formula & space group & case & functional & VBM depth below vacuum [eV] \\
\hline
RbMgCl$_3$ (rubidium magnesium trichloride) & P6$_3$/mmc & (10$\bar{1}$0) face, terminated by a half layer of Rb$_2$Cl$_2$ over 2 Cl, from the bulk band edges & HSE06 hybrid DFT & 7.41 \\
GeF$_2$ (germanium(II) fluoride) & P2$_1$2$_1$2$_1$ & (101) face, terminated by Ge over F, from the bulk band edges & r2SCAN+rVV10 & 6.82 \\
Ba$_2$Cr$_2$CsF$_{11}$ & I4/mmm & (001) face, terminated by a half layer of CsF over Cr, from the bulk band edges & HSE06 hybrid DFT & 7.15 \\
BFMg$_2$O$_3$ & Pnma & (210) face, terminated by O$_2$F over O, from the bulk band edges & HSE06 hybrid DFT & 7.33 \\
monoclinic CuBSeS(221) surface & No. 9 & outermost layer CuS, subsurface CuB2SeS, from the bulk band edges & HSE06 hybrid DFT & 5.65 \\
Ca$_4$Mn$_2$O$_7$ & Cmce & (100) face, terminated by 2 O over 2 Ca, from the bulk band edges & HSE06 hybrid DFT & 4.07 \\
AlCOSc & R$\bar{3}$m & (0001) face, terminated by a half layer of Sc over O, from the bulk band edges & HSE06 hybrid DFT & 2.77 \\
Co$_3$Rb$_2$S$_4$ & Ibam & (101) face, terminated by S over S, from the bulk band edges & r2SCAN meta-GGA & 4.52 \\
C$_4$H$_{14}$MnN$_8$O$_6$ & P$\bar{1}$ & (111) face, terminated by H (out of CH$_3$N) over O, a half layer of H, a half layer of H, a half layer of H, O, N, CH$_2$N (out of CH$_3$N) and CH, from the bulk band edges & r2SCAN+rVV10 & 3.88 \\
Ag$_2$BaS$_4$Si & I222 & (001) face, terminated by Ag over 2 S, from the bulk band edges & r2SCAN meta-GGA & 4.78 \\
Cl$_4$Na$_2$Ti & Pbam & (110) face, terminated by Na over Cl, from the bulk band edges & r2SCAN+U & 4.20 \\
As$_4$Ca$_5$P$_4$ & C2/m & (131) face, terminated by P over As, from the bulk band edges & HSE06 hybrid DFT & 4.68 \\